1. bare (111)-oriented copper surface, ordered monolayer of the phosphonic acid C11H26NO3P (R-PO(OH)2 → RPO3H* + ½ H2, R = 11-aminoundecyl), 4.55 molecules per nm², 1 per cell: rev-vdW-DF2 (remark: not checked against measurements) energy of reaction per attached molecule starting from the unfunctionalised substrate and the gas (negative if downhill) -2.25 eV, area-normalized reaction energy with respect to the uncoated substrate and the vapor (negative values favorable) -10.2 eV/nm², work function of the bare surface 5.06 eV
2. bare monoclinic HfO2(001), ordered monolayer of the phosphonic acid C11H25O4P (R-PO(OH)2 → RPO3H* + H*, R = 11-hydroxyundecyl, H* on a surface anion), 2.53 molecules per nm², 2 per cell: BEEF-vdW on rev-vdW-DF2 geometries (remark: not checked against measurements; protons moved, so the layer isn't quite the equation's product; includes a rearrangement of the surface) energy of reaction per attached molecule starting from the unfunctionalised substrate and the gas (negative if downhill) -3.49 eV
3. clean α-Al₂O₃(0001) surface, ordered monolayer of the carboxylic acid C13H26O2 (R-COOH → RCOO* + H*, R = dodecyl, H* on a surface anion), 5.11 molecules per nm², 1 per cell: BEEF-vdW on rev-vdW-DF2 geometries (remark: not checked against measurements) energy of reaction per attached molecule starting from the unfunctionalised substrate and the gas (negative if downhill) -2.53 eV
4. bare (110)-oriented molybdenum surface, ordered monolayer of the phosphonic acid C12H24F3O3P (R-PO(OH)2 → RPO3H* + ½ H2, R = 12,12,12-trifluorododecyl), 3.58 molecules per nm², 1 per cell: r2SCAN+rVV10 on rev-vdW-DF2 geometries (remark: not checked against measurements) energy of reaction per attached molecule starting from the unfunctionalised substrate and the gas (negative if downhill) -3.89 eV, work function of the bare surface 4.76 eV
5. clean TiN(100) surface, ordered monolayer of the carboxylic acid C9H18O2 (R-COOH → RCOO* + ½ H2, R = octyl), 4.48 molecules per nm², 2 per cell: BEEF-vdW on rev-vdW-DF2 geometries (remark: not checked against measurements) energy of reaction per attached molecule starting from the unfunctionalised substrate and the gas (negative if downhill) -2.63 eV, work function of the bare surface 3.14 eV
6. bare (0001)-oriented cobalt surface, ordered monolayer of the carboxylic acid C3H6O2 (R-COOH → RCOO* + ½ H2, R = ethyl), 4.76 molecules per nm², 1 per cell: BEEF-vdW on rev-vdW-DF2 geometries (remark: not checked against measurements) energy of reaction per attached molecule starting from the unfunctionalised substrate and the gas (negative if downhill) -0.85 eV, work function of the bare surface 5.14 eV
7. bare (110)-oriented tungsten surface, ordered monolayer of the phosphonic acid C10H6F17O3P (R-PO(OH)2 → RPO3H* + ½ H2, R = 1H,1H,2H,2H-perfluorodecyl), 2.36 molecules per nm², 1 per cell: optB88-vdW on rev-vdW-DF2 geometries (remark: not checked against measurements) energy of reaction per attached molecule starting from the unfunctionalised substrate and the gas (negative if downhill) -3.64 eV
8. hydrogen-terminated silicon (111) surface with a single hydrogen atom on every outermost silicon atom, ordered monolayer of the alkyne C10H18 (Si-H* + R-C≡CH → Si-CH=CHR*, R = octyl), 3.13 molecules per nm², 2 per cell: rev-vdW-DF2 (remark: not checked against measurements) energy of reaction per attached molecule starting from the unfunctionalised substrate and the gas (negative if downhill) -2.53 eV, area-normalized reaction energy with respect to the uncoated substrate and the vapor (negative values favorable) -7.9 eV/nm²
9. bare (0001)-oriented ruthenium surface, ordered monolayer of the carboxylic acid C3H6O2 (R-COOH → RCOO* + ½ H2, R = ethyl), 5.29 molecules per nm², 1 per cell: optB88-vdW on rev-vdW-DF2 geometries (remark: not checked against measurements) energy of reaction per attached molecule starting from the unfunctionalised substrate and the gas (negative if downhill) -1.64 eV
10. clean monoclinic WO₃(001), ordered monolayer of the phosphonic acid C12H24F3O3P (R-PO(OH)2 → RPO3H* + H*, R = 12,12,12-trifluorododecyl, H* on a surface anion), 1.84 molecules per nm², 1 per cell: BEEF-vdW on rev-vdW-DF2 geometries (remark: not checked against measurements; protons moved, so the layer isn't quite the equation's product) energy of reaction per attached molecule starting from the unfunctionalised substrate and the gas (negative if downhill) -2.38 eV